| Compound | System | Functional | Result |
|---|---|---|---|
| the first intermediate in the aqueous cleavage of the Ta-O bond of TaO(OH)2-OTaO(OH)2 (a cluster model of Ta2O5) by oxalic acid | 3 further explicit waters, etchant at 1 mol/L, a path on which the metal first binds the new group; at this point: with the bond whole and a new group other than water on the metal | B3LYP-D4/C-PCM | Ta-O bond distance (bond to the leaving group) 1.939 Å |
| protonolysis channel of the gas-phase Ta(CH$_{3}$)$_{3}$Cl$_{2}$ + CH$_{3}$C(O)OH reaction leading to Ta(CH$_{3}$C(O)O)(CH$_{3}$)$_{3}$Cl + HCl | - | ωB97X-D3(BJ) | r(Ta–O) for the bond formed in the first product 2.20 Å; Mayer's bond order for the new tantalum-oxygen bond in the first-listed product 1.08; net atomic charge of Ta in the first product by Hirshfeld partitioning 0.70 e; H–Cl internuclear separation for the new bond in the second-listed product 1.28 Å; MBO(H–Cl) for the new bond in the second product 0.99 |
| transition state 1 in the aqueous-phase Ta–O scission of the Ta$_{2}$O$_{5}$ model cluster TaO(OH)$_{2}$-OTaO(OH)$_{2}$ by H$_{3}$PO$_{4}$ | 6 further explicit waters, etchant at 1 mol/L, a path on which the metal first binds the new group; at this point: Ta-O forms | B3LYP-D4/C-PCM | Ta-O bond distance (bond to the leaving group) 1.903 Å; imaginary frequency magnitude 94 cm^-1; length of the forming Ta–O bond 2.837 Å; bond angle between the attacking and departing groups 80 deg |
| fourth first-order saddle point for rupture of the Ta-O bond of the TaO(OH)$_{2}$-OTaO(OH)$_{2}$ cluster (a model of Ta$_{2}$O$_{5}$) by HF$_{2}$⁻ in aqueous solution | 4 further explicit waters, etchant at 1 mol/L, a path on which the metal first binds the new group; at this point: Ta-O breaks | B3LYP-D4/C-PCM | Ta-O bond distance (bond to the leaving group) 3.217 Å; imaginary frequency magnitude 45 cm^-1 |